Computed values

* monoclinic GeSi2N4 (#6), under uniaxial strain of +3% in the [010] direction: DFT-PBEsol uniaxial normal stress (compression negative) 12.44 GPa
* trigonal Cd3S2Se (#157): DFT-r2SCAN electron band mass 0.14 m_0
* monoclinic SnSSe (#9), under uniaxial strain of +1.6% in the [010] direction: DFT-PBE direction-averaged hole mass mh (harmonic mean) 0.974 m_0
* trigonal BaMg2P2 (#164), +2.25% equibiaxial strain in (0001): optB88-vdW (remark: doubtful: the cell isn't fully relaxed) electron band mass 0.39 m_0
* defect pyrochlore CsW2O6: DFT (LDA) (remark: doubtful: it includes the strain energy of another functional's geometry) formation energy per atom -2.60 eV/atom
* monoclinic YScN2 (#12), uniaxially strained by +1.6% along [100], zero transverse strain: DFT-PBEsol mean nearest-neighbour distance 2.293 angstrom, min. Y–1NN distance 2.323 angstrom, d_max from Y to its first coordination shell 2.431 angstrom
* Zr2CSn MAX phase (P63/mmc), -1.5% biaxial strain in the (0001) plane: DFT-r2SCAN strain perpendicular to the (0001) plane 1.193 %
* monoclinic ZrSnS4 (#10): r2SCAN+rVV10 ⟨dNN⟩ (Zr site, 6-fold coordination) 2.579 angstrom